cubic intermetallic ScNi4Sn (space group #216) by r²SCAN => avg. Bader vol. (Sc) 10.1 Å³, avg. Bader vol. (Ni) 12.8 Å³, avg. Bader vol. (Sn) 18.5 Å³
hexagonal intermetallic ScAuAl (space group #189) by r²SCAN => avg. Bader vol. (Sc) 11.3 Å³, avg. Bader vol. (Au) 33.5 Å³, avg. Bader vol. (Al) 10.6 Å³
hexagonal W3MoTe6Se2 (space group #187) by r2SCAN+rVV10 => avg. Bader vol. (W) 16.1 Å³, avg. Bader vol. (Mo) 15.8 Å³, avg. Bader vol. (Te) 29.4 Å³, avg. Bader vol. (Se) 25.8 Å³
CuFe2O2(PO4)2 (space group P21/c) by r2SCAN+U => avg. Bader vol. (Cu) 9.1 Å³, avg. Bader vol. (Fe) 7.4 Å³, avg. Bader vol. (P) 2.8 Å³, avg. Bader vol. (O) 14.0 Å³
monoclinic cesium tantalum fluoride Cs2TaF7 (space group #15) by r²SCAN => avg. Bader vol. (Cs) 36.0 Å³, avg. Bader vol. (Ta) 8.5 Å³, avg. Bader vol. (F) 15.3 Å³
trigonal Hg3MnO2F6 (space group #164) by r2SCAN+U+rVV10 => avg. Bader vol. (Hg) 21.7 Å³, avg. Bader vol. (Mn) 6.2 Å³, avg. Bader vol. (O) 15.1 Å³, avg. Bader vol. (F) 14.4 Å³
orthorhombic barium tin sulfide BaSnS2 (space group #31) by r2SCAN+rVV10 => avg. Bader vol. (Ba) 26.2 Å³, avg. Bader vol. (Sn) 25.5 Å³, avg. Bader vol. (S) 31.1 Å³
trigonal intermetallic BaMgAu2Al2 (space group #164) by r²SCAN => avg. Bader vol. (Ba) 29.3 Å³, avg. Bader vol. (Mg) 6.0 Å³, avg. Bader vol. (Au) 37.8 Å³, avg. Bader vol. (Al) 14.1 Å³
cubic lanthanum palladium silicide La2Pd21Si6 (space group #225) by r²SCAN => avg. Bader vol. (La) 19.4 Å³, avg. Bader vol. (Pd) 17.2 Å³, avg. Bader vol. (Si) 9.6 Å³
trigonal zinc nickel palladium fluoride ZnNiPdF6 (space group #163) by r2SCAN+U => avg. Bader vol. (Zn) 8.5 Å³, avg. Bader vol. (Ni) 8.7 Å³, avg. Bader vol. (Pd) 15.0 Å³, avg. Bader vol. (F) 12.8 Å³
cubic holmium iron oxide Ho2Fe2O7 (space group #227) by r2SCAN+U => avg. Bader vol. (Ho) 12.5 Å³, avg. Bader vol. (Fe) 7.0 Å³, avg. Bader vol. (O) 12.2 Å³
orthorhombic Sr4PCl5 (space group #71) by r2SCAN+rVV10 => avg. Bader vol. (Sr) 19.4 Å³, avg. Bader vol. (P) 40.8 Å³, avg. Bader vol. (Cl) 34.7 Å³